First-principles data

Compound & Symmetry & System & Functional & Remark & Result \\
\hline
platinum dialuminide (PtAl₂) & Fm3̄m & substitutional Hf impurity at the Al site (Hf_Al), rich limits set by the pure elements or spontaneous vacancies, ignoring other compounds & RPBE on r2SCAN geometries & not checked against measurements & solution energy of Hf under Pt-rich conditions, relative to bulk Hf -0.93 eV; solution energy of Hf under Al-rich conditions, relative to bulk Hf 0.39 eV \\
reaction Cu(hfac)2(g) + 4 [AlH(CH3)2]2(g) → CuAl2(s) + 2 AlH2(hfac)(g) + 4 Al(CH3)3(g) + 4 CH4(g) & - & hfac: hexafluoroacetylacetonate & RPBE//rev-vdW-DF2 & this method missed its lab check, putting depositions too far uphill & electronic reaction energy ΔE_r -3.77 eV; reaction free energy ΔG(T = 200 °C, p_i = 1 bar for each gas) -7.03 eV; reaction free energy ΔG(T = 300 °C, p_i = 1 bar for each gas) -7.71 eV; reaction free energy ΔG(T = 400 °C, p_i = 1 bar for each gas) -8.37 eV \\
bcc W Σ5 (310)[001] symmetrical tilt grain boundary containing C & - & interstitial, 1.26 solute atoms per nm² & LAK + Landauer transport & the same calculation in r2SCAN missed its lab check on pure metals' clean boundaries; may not be converged & solute contribution to the specific grain boundary resistance 0.010 fΩ m²; RA 1.29 fΩ m²; average reflection probability R 49.7 %; G/A (Landauer) 0.3850 ×10¹⁵ S/m² \\
amorphous In-Ga-Zn oxide (In:Ga:Zn = 1:4:1) & - & O atom (bonded to 2 In, 1 Ga and 1 Zn; 3.45 Å from the defect) at an O vacancy (charge 0; the missing O was bonded to 2 Ga and 1 Zn; nearest metals Ga at 1.5 Å, Ga at 1.6 Å, Zn at 2.2 Å, Zn at 3.6 Å and Zn at 3.6 Å) & DFT-r2SCAN & such values missed their lab check; a learned potential made the glass & ¹⁷O quadrupolar coupling constant C_Q 3.16 MHz; EFG asymmetry parameter η 0.79 \\
protonolysis reaction Ta(CH₃)₃Cl₂(g) + CH₃CH₂OH(g) → Ta(CH₃CH₂O)(CH₃)₃Cl(g) + HCl(g) & - & - & PW6B95-D3(BJ)//ωB97X-D3(BJ) & the same calculation in ωB97M-V missed its lab check on activation energies & ΔH‡(298 K) relative to separated reactants on the singlet surface 15.7 kJ/mol \\
HCl* decomposition into Cl* and H* on the Al-terminated (110) surface of Al₃Ta precovered with 9.3 C atoms per nm² & - & 1.4 nm² cell & rev-vdW-DF2 & this method missed its lab check on clean surfaces' barriers; the layer has a lower arrangement that the search missed; the barrier may be far too high, as the path may not begin at the reactant's lowest pose; the surface itself rearranges; the layer rearranges into a higher form than its reference, and a lower one may exist; the search may have missed a lower arrangement of the layer; may include a further rebuilding of the surface & TS energy shift, covered minus clean surface, gas-referenced 0.22 eV \\
reaction Ni(tmeda)Cl₂* + Al(CH₃)₃* → Ni(tmeda)Cl* + Al(CH₃)₃Cl* on Al-terminated NiAl(100) & - & tmeda: tetramethylethylenediamine & harmonic transition-state theory on optB88-vdW//rev-vdW-DF2 & the same calculation in rev-vdW-DF2 missed its lab check on barriers; the barrier may be far too high, as the path may not begin at the reactant's lowest pose; only an estimate, as no saddle converged & log10 of the forward rate constant in s⁻¹ at 200 °C, per site at unit coverages 10.2; log10 of the forward rate constant in s⁻¹ at 300 °C, per site at unit coverages 10.7; log10 of the forward rate constant in s⁻¹ at 400 °C, per site at unit coverages 11.1 \\
aqueous oxidation of the Si-Si bond of SiH(NH2)2-SiH3 (a cluster model of silicon-rich nitride) by HO2⁻ & - & 3 further explicit waters, etchant at 1 mol/L, multistep oxidation & PBE0-D3(BJ)/SMD//B3LYP-D4 & this method missed its lab check; probably overstates the barrier, as another protonated group would leave first & overall free-energy barrier ΔG‡ (25 °C, largest climb from the reactants or any earlier minimum, even an off-pathway one) 30.5 kJ/mol; decadic logarithm of the Eyring–Polanyi rate per bond in s⁻¹ at 25 °C with etchant at 1 mol dm⁻³ 7.4 \\
interstitial O near the interfaces of HfO₂ on an interfacial SiO₂ layer on Si(001) & - & 0.1 Å into the amorphous SiO2 from interface 2, the first interface of SiO2 with HfO2, bonded to 1 Hf + 1 O + 1 Si at charge 0, bonded to 1 Hf + 1 Si at charge -2 & DFT-HSE06 & one site in one model; the defect moves or rebonds away from this site; its depth differs with its charge; this method missed its lab check & U_eff (q = -1) -2.11 eV \\
F-decorated V_As near the interface between Al₂O₃ and cation-terminated In₀.₅Ga₀.₅As(001) & - & 2.0 Å into the In0.5Ga0.5As from interface 1, the upper cation-terminated (001) face of In0.5Ga0.5As against Al2O3 & DFT-HSE06 & one site in one model; includes a wider rearrangement of the stack; not checked against measurements & passivation energy ΔE_pass w.r.t. molecular F₂ at E_F − E_VBM = E_g/2 in In₀.₅Ga₀.₅As (< 0 if exothermic) -3.49 eV; passivation energy E_pass (HF in, 1/2 H₂ out, negative = exothermic) at midgap Fermi level of In₀.₅Ga₀.₅As -0.59 eV \\
ferroelectric orthorhombic hafnium oxide & - & substitutional N impurity at the O site next to a substitutional Si impurity at the Hf site (N_O–Si_Hf), charge 0, spin 1/2, on the O site with 3 Hf at a mean 2.10 Å, about C1 symmetry, nucleus: O with 1 Si at 1.73 Å and 2 Hf at 2.19 to 2.46 Å, 2.4 Å from the atom with the most spin & DFT-HSE06 & this charge is never the stable one; the electron may be partly the host's own & l = 1 component of the spin population in the atom's PAW sphere 0.060 electrons \\
molybdenum monocarbide (MoC) & P6̄m2 & vacancy-assisted Pt migration, on Mo's site, paired with a vacancy of Mo, rich limits set by the pure elements or spontaneous vacancies, ignoring other compounds & PBEsol on r2SCAN geometries & the same calculation in r2SCAN missed its lab check; diffusion in real samples may be far faster & diffusion activation energy at the equilibrium vacancy concentration under Mo-rich conditions 9.08 eV; diffusion activation energy at the equilibrium vacancy concentration under C-rich conditions 8.63 eV \\
hydroxylated α-cristobalite SiO₂(101) (single silanols, 4.9 OH/nm²) & - & band of the O-H stretch of weakly hydrogen-bonded OH bonded to Si (4 modes per cell) at the reacting site before the step O-MoOCl3* + H → O-MoOCl2* + HCl (earlier: MoOCl4 binds at O-H and loses Cl as HCl), 1.6 nm² cell & DFT-PBEsol & - & mean length of the bonds involved in the stretch 0.978 Å \\
amorphous indium gallium zinc oxide with an atomic ratio of In:Ga:Zn = 1:3:2 & - & O atom (bonded to 1 In, 1 Ga and 1 Zn; 2.74 Å from the defect) (the higher in shift of 2 such) at an O vacancy (charge +2; the missing O was bonded to 2 Ga and 1 Zn; nearest metals Ga at 2.0 Å, Zn at 2.2 Å, Ga at 2.2 Å, Ga at 2.9 Å and Ga at 2.9 Å) & DFT-r2SCAN & not checked against measurements; a learned potential made the glass; without the cell's charged background, about 0.2 eV higher per unit of positive charge; with the core hole its sign may differ & initial-state oxygen 1s core-electron binding energy minus its mean value in the film without defects 0.11 eV; initial-state O 1s core-level binding energy shift relative to the same atom in the defect-free structure 0.49 eV \\
Ge(001)-(2×1) with no spectator adsorbates around the reaction site & - & reaction F* + H* → HF(g) (recombinative desorption) at the two atoms of one dimer (Ge-F and Ge-H), 2.56 nm² cell & HSE06-D3(BJ)//r2SCAN+rVV10 & r2SCAN+rVV10 missed its lab check on barriers & activation barrier 1.73 eV; ΔE‡_rev (adsorbed products) 0.54 eV \\
boron nitride (BN) & F4̄3m & substitutional Mg impurity at the B site next to a substitutional Mg impurity at the B site (Mg_B–Mg_B), charge -1, spin 1/2, about C2v symmetry, nucleus: B with 4 N at 1.53 to 1.58 Å, 4.05 Å from the atom with the most spin, mean of 2 alike & DFT-HSE06 & - & C_Q(¹¹B) -0.37 MHz; EFG asymmetry parameter η 0.77; local spin population from Voronoi analysis 0.002 electrons; l = 1 component of the spin population in the atom's PAW sphere 0.001 electrons \\
Ag-Sn compound Ag₃Sn & Pmmn & D0a structure, axes b < c < a, in shear on (010) along [001], other stresses relaxed & DFT-r2SCAN & - & strain normal to the shear plane at 1.4% shear strain 0.0 %; strain normal to the shear plane at 3.5% shear strain 0.3 %; strain normal to the shear plane at 7% shear strain 0.8 %; strain normal to the shear plane at 8.8% shear strain 1.1 %; strain normal to the shear plane at 9.6% shear strain 1.3 %; strain normal to the shear plane at 10.5% shear strain 1.5 % \\
Ti₂AlC (titanium aluminum carbide) & P6₃/mmc & P hopping between interstitial positions, in the fastest direction, within the (001) plane, under 1 bar of P2, as if the solution stayed dilute and no compound formed & r2SCAN+rVV10 + harmonic transition-state theory on rescaled r2SCAN geometries and vibrations & not checked against measurements; beyond the dilute limit, so only a formal value & log₁₀[Φ/(atoms m⁻¹ s⁻¹)] at 100 °C 33.9; log₁₀[Φ/(atoms m⁻¹ s⁻¹)] at 400 °C 26.7; log₁₀[Φ/(atoms m⁻¹ s⁻¹)] at 800 °C 23.5 \\
gaseous Ga(OH)(Me-amd)2 & - & name: bis(N,N'-dimethylacetamidinato)(hydroxo)gallium & G0W0@ωB97X-D3(BJ)//ωB97X-D3(BJ) & not checked against measurements & binding energy of occupied level 26, counted from the highest, with levels of like energy grouped 24.6 eV; binding energy of occupied level 27, counted from the highest, with levels of like energy grouped 24.6 eV; binding energy of occupied level 28, counted from the highest, with levels of like energy grouped 26.4 eV; binding energy of occupied level 29, counted from the highest, with levels of like energy grouped 28.7 eV; binding energy of occupied level 30, counted from the highest, with levels of like energy grouped 29.0 eV \\
AlN(101̄0) (clean surface) & - & C atom (in C2H6N; bonded to 3 H and N; C-N 1.46 Å) of the adsorbed product of the step Ti(NMe2)4 → Ti(NMe2)3* + NMe2*, coverage 1.08 per nm² & r2SCAN ΔSCF on r2SCAN+rVV10 geometries & its lab check passed, but had no case like this; the product may have lower forms & C 1s BE (vs. E_vac of the adsorbate-free surface, one-point calibration to experiment) 289.93 eV \\
reaction MoH2Cp2* + O* → MoH2(Cp)* + cyclo[CH(O)CHCHCHCH]* on Mo(111) & - & - & harmonic transition-state theory on r2SCAN+rVV10//rev-vdW-DF2 & the same calculation in rev-vdW-DF2 missed its lab check on barriers; an adsorbate's ring lies on the surface, and has nearly left its metal; the barrier may be far too high, as the path may not begin at the reactant's lowest pose; DFT didn't follow the whole path & log10 of the forward rate constant in s⁻¹ at 200 °C, per site at unit coverages -12.4; log10 of the forward rate constant in s⁻¹ at 300 °C, per site at unit coverages -7.9; log10 of the forward rate constant in s⁻¹ at 400 °C, per site at unit coverages -4.7 \\
SiO₂/Si₀.₇₅Ge₀.₂₅(110) strained to Si & - & O atom (bonded to 2 Si at 1.62 to 1.66 Å with an angle of 142°; 3.3 Å from the defect's centre; 0.9 Å into the amorphous SiO2 from the interface) at a Si dangling bond (backed by three Si, a centre of the Pb family) (charge 0; spin moment 1 μB; 0.8 Å into the Si0.75Ge0.25 from the interface) in a stack & HSE06 ΔSCF & atoms' shifts narrowly missed their lab check; one small model of the interface; the mean of any spin-split line & O 1s binding energy shift with respect to the same atom without the defect 0.00 eV \\
prereaction complex for the ligand exchange HfH₃(CH₃O)(g) + AlH₃(g) → HfH₄(g) + AlH₂(CH₃O)(g) & - & singlet & PBE0-D3(BJ)//ωB97X-D3(BJ) & not checked against measurements & enthalpy change from the free reactants at 298 K -174.9 kJ/mol \\
vacuum-separated ZrO₂ (101) slab containing 8 cation planes and constructed from the non-centrosymmetric orthorhombic structure (space group Pca2_1) & - & polar axis c, with 1 × (F⁻ added on the positive face and O replaced by F on the negative face) per 37 Å² cell & r2SCAN+rVV10 & not checked against measurements; the bare film is only metastable & formation energy per surface charge pair from the bare film and HF, with H₂O as byproduct (negative values are favorable) -4.296 eV; ionisation potential shift relative to the clean slab (measured from the bulk valence band maximum, averaged over the two faces) 0.44 eV \\
one Mo atom adsorbed on Cu(111) containing 25 at.% Mo in the topmost layer & - & - & DFT-PBEsol & functionals disagree on its spin; the added element's arrangement is assumed & energy change upon incorporation by exchange with a surface atom -1.601 eV \\
palladium (Pd) & Fm3̄m & in tension along [111], other stresses relaxed & DFT-r2SCAN & a lower, probably false magnetic state was set aside & volumetric strain at a tensile strain of 1% 0.3 %; volumetric strain at a tensile strain of 2.5% 0.8 %; volumetric strain at a tensile strain of 5% 1.9 %; volumetric strain at a tensile strain of 7.5% 3.2 % \\
wurtzite gallium nitride & P6₃mc & substitutional Be impurity at the Ga site next to a substitutional Mg impurity at the Ga site (Be_Ga–Mg_Ga), charge -1, spin 1/2, about C1 symmetry, nucleus: N with 1 Be at 1.83 Å, 2 Ga at 1.96 to 1.97 Å and 1 Mg at 2.21 Å, with the most spin & DFT-HSE06 & - & isotropic ¹⁴N hfcc 22.2 MHz; nitrogen-14 anisotropic hyperfine parameter (A∥ − a)/2 32.3 MHz; ¹⁴N quadrupole coupling constant e²qQ/h 4.38 MHz; EFG asymmetry parameter η 0.27; local spin population from Voronoi analysis 0.693 electrons; atomic s spin population ρ_s (PAW sphere) 0.017 electrons \\
amorphous GaZnO_x (Ga/Zn = 5/1) & - & O atom (bonded to 3 Ga at 1.86 to 1.97 Å), defect-free, quenched sample 3 & HSE06 on r2SCAN geometries & such values missed their lab check; a learned potential made the glass & ¹⁷O quadrupolar coupling constant C_Q 5.38 MHz \\
iridium monosilicide (IrSi) & Pnma & interstitial Mn atom (Mnᵢ) & optB86b-vdW on r2SCAN geometries & - & μ(Mn) 1.55 Bohr magnetons \\
amorphous Ga-Zn oxide (Ga:Zn = 1:1) & - & Zn atom (bonded to 4 O; 3.40 Å from the defect) at an O vacancy (charge +2; the missing O was bonded to 2 Ga and 1 Zn; nearest metals Ga at 1.9 Å, Zn at 2.0 Å, Ga at 2.7 Å, Ga at 3.3 Å and Zn at 3.4 Å) & DFT-r2SCAN & such values missed their lab check; a learned potential made the glass & ⁶⁷Zn quadrupole coupling C_Q (eQV_zz/h) -22.5 MHz; EFG asymmetry parameter η 0.40 \\
a single Hf adatom at an A step (with a square microfacet) of Ru(0001) & - & - & transition-state theory on r2SCAN+rVV10 with PBEsol's prefactor & this method missed its lab check on barriers; the slab's magnetism may be an artefact & hop frequency per pathway along the bottom of the step at 25 °C 32 s⁻¹; hop frequency per pathway along the bottom of the step at 100 °C 4900 s⁻¹; hop frequency per pathway along the bottom of the step at 250 °C 1.5e+06 s⁻¹; hop frequency per pathway along the bottom of the step at 400 °C 3.5e+07 s⁻¹ \\
reaction GeH₂(GeH₃)-GeH₃ + H2O (Ge-Ge cleavage, aqueous, Ge cluster model) & - & 1 further explicit water, in pure water, direct path with no adduct & r2SCAN-D4/SMD//B3LYP-D4 & this method missed its lab check; the change with temperature is unreliable; a lower path may exist; ωB97M-V's barriers for Ge and SiGe are far above those from measured etch rates & log10(k_Eyring/s⁻¹) per bond at 80 °C in pure water -15.2; log10(k_Eyring/s⁻¹) per bond at 160 °C in pure water -11.2 \\